Computed values

## C_i defect near the interface of nitrided SiO2 on the (11-20) face of 4H-SiC, interface 2, site 0.9 Å inside 4H-SiC, bonding (1C, 2Si) at +2 and 4Si at -2
r²SCAN results
remark: one site in one model; one charge is only metastable; the defect moves or rebonds away from this site; its depth differs with its charge; the same calculation in HSE06 missed its lab check
defect level (+2/+1) above EV of 4H-SiC: -0.54 eV